DFT results

With rev-vdW-DF2, we obtain for the band of the symmetric C-H stretch of CH3 bonded to Si (3 modes per cell) at the reacting site before the step O-SiMe3* + HfCl4 → O-HfCl3* + SiMe3Cl (earlier: SiMe3(NMe2) binds at O-H and loses NMe2 as HNMe2) on (101) surface of α-cristobalite SiO$_2$ with 4.9 Q³ silanols/nm² (1.6 nm² cell) (remark: such values missed their lab check in r2SCAN+rVV10) a harmonic wavenumber (intensity-weighted mean) of 2931 cm-1.